{"compound": "GaAl5N3As3", "space_group": "P3m1, No. 156", "system": "fixed GaAl5N3P3 cell", "method": "DFT (LDA)", "DOS near E_F (about ±0.4 eV) [states/eV per atom]": 0.103}
{"compound": "BaSr3Cu2O4Se2", "space_group": "I4mm", "method": "DFT (LDA)", "DOS near E_F (about ±0.4 eV) [states/eV per atom]": 0.374}
{"compound": "TiWSi", "space_group": "Pnma", "method": "DFT-PBEsol", "DOS near E_F (about ±0.4 eV) [states/eV per atom]": 0.474}
{"compound": "Cd3HgSb4As4", "space_group": "R3m, No. 160", "system": "under biaxial strain of +4.5% in the (0001) plane, other dimensions fixed", "method": "DFT-PBEsol", "DOS near E_F (about ±0.4 eV) [states/eV per atom]": 0.396, "average in-plane normal stress (+ tensile, − compressive) [GPa]": 3.664}
{"compound": "NiAl2", "space_group": "Immm, No. 71", "method": "MS-PBEl", "DOS near E_F (about ±0.4 eV) [states/eV per atom]": 0.329}
{"compound": "Sn3SiGe4", "space_group": "P-43m, No. 215", "method": "DFT-PBEsol", "DOS near E_F (about ±0.4 eV) [states/eV per atom]": 0.071, "maximum zone-centre phonon frequency ω_max of the modelled cell [cm-1]": 342.9, "enthalpy of mixing ΔH_mix from the F-43m end members SiGe and SnGe [meV atom⁻¹]": 28.69}
{"compound": "Sr4Pd4SbAs3", "space_group": "Imm2, No. 44", "method": "DFT-PBEsol", "remark": "doubtful", "DOS near E_F (about ±0.4 eV) [states/eV per atom]": 0.617}
{"compound": "Sr3Ga2S6", "space_group": "I4/mmm", "method": "DFT-HSE06", "DOS near E_F (about ±0.4 eV) [states/eV per atom]": 0.079}